Simulation summary

We ran MACE-MPA-0 (machine-learned potential) on Cu2Ni3Sn2 (C2/m) and found that its minimum optical phonon frequency ω_min at the Γ point (imaginary modes negative) is 39.53 cm^-1.
We ran DFT (PBEsol) on CdSnSb2 (P3m1) and found that its minimum optical phonon frequency ω_min at the Γ point (imaginary modes negative) is 22.49 cm^-1.
We ran PET-MAD-S 1.6 (machine-learned potential) on PtCuAl3 (P3m1) and found that its minimum optical phonon frequency ω_min at the Γ point (imaginary modes negative) is 124.9 cm^-1.
When Sn2CGe (R3m) is calculated with PET-OMat-S (machine-learned potential), the minimum optical phonon frequency ω_min at the Γ point (imaginary modes negative) is 66.52 cm^-1.
We ran DFT (PBEsol) on OsRuB4 (Pmm2) and found that its minimum optical phonon frequency ω_min at the Γ point (imaginary modes negative) is 110.5 cm^-1.
When OsRuAl4 (C2/m) is calculated with DFT (PBEsol), the minimum optical phonon frequency ω_min at the Γ point (imaginary modes negative) is 131.8 cm^-1.
When TaNb3AsP3 (Cm) is calculated with PET-OMat-S (machine-learned potential), the minimum optical phonon frequency ω_min at the Γ point (imaginary modes negative) is 133.5 cm^-1.
When BaSrCuO3 (C2/m) is calculated with DFT (PBE), the minimum optical phonon frequency ω_min at the Γ point (imaginary modes negative) is 71.24 cm^-1.
When Hf3CN2 (P-3m1) is calculated with DFT (PBE), the minimum optical phonon frequency ω_min at the Γ point (imaginary modes negative) is 99.02 cm^-1.
We ran PET-OMAD-S (machine-learned potential) on Au5CuSn6 (P-3m1) and found that its minimum optical phonon frequency ω_min at the Γ point (imaginary modes negative) is 29.84 cm^-1.
We ran PET-OMat-S (machine-learned potential) on Ti3Nb2N5 (Immm) and found that its minimum optical phonon frequency ω_min at the Γ point (imaginary modes negative) is 41.97 cm^-1.
We ran DFT (PBEsol) on LuTiN2 (P4/mmm) and found that its minimum optical phonon frequency ω_min at the Γ point (imaginary modes negative) is 209.3 cm^-1.
We ran SevenNet-l3i5 (machine-learned potential) on TiTaAl4 (Amm2) and found that its minimum optical phonon frequency ω_min at the Γ point (imaginary modes negative) is 137.7 cm^-1.
We ran SevenNet-l3i5 (machine-learned potential) on TiMoSi2 (Pmn21) and found that its minimum optical phonon frequency ω_min at the Γ point (imaginary modes negative) is 103.0 cm^-1.
When Ga3Al2As4Sb (Imm2) is calculated with DFT (PBE), the minimum optical phonon frequency ω_min at the Γ point (imaginary modes negative) is 51.80 cm^-1.
We ran DFT-LDA on Au2AgSn (P-6m2) and found that its minimum optical phonon frequency ω_min at the Γ point (imaginary modes negative) is 81.24 cm^-1.
When Pb4SnSe5 (I4/mmm) is calculated with DFT (PBE), the minimum optical phonon frequency ω_min at the Γ point (imaginary modes negative) is -47.60 cm^-1.
When W4GaS8 (F-43m) is calculated with PET-OMat-S (machine-learned potential), the minimum optical phonon frequency ω_min at the Γ point (imaginary modes negative) is 97.16 cm^-1.
We ran PET-MAD-S 1.6 (machine-learned potential) on W2AlN (P63/mmc) and found that its minimum optical phonon frequency ω_min at the Γ point (imaginary modes negative) is 51.96 cm^-1.
When TaW2Si6 (C2/m) is calculated with DFT (PBEsol), the minimum optical phonon frequency ω_min at the Γ point (imaginary modes negative) is 128.9 cm^-1.
When Co2PtCu (Pmmm) is calculated with EAM (force field), the minimum optical phonon frequency ω_min at the Γ point (imaginary modes negative) is 87.37 cm^-1.
We ran DFT (PBE) on Rb2LiFeF6 (P-3m1) and found that its minimum optical phonon frequency ω_min at the Γ point (imaginary modes negative) is 17.52 cm^-1.
We ran r2SCAN meta-GGA on In2CS (R3m) and found that its minimum optical phonon frequency ω_min at the Γ point (imaginary modes negative) is 68.57 cm^-1.
When AuInSn (C2/m) is calculated with PET-OMAD-S (machine-learned potential), the minimum optical phonon frequency ω_min at the Γ point (imaginary modes negative) is 30.82 cm^-1.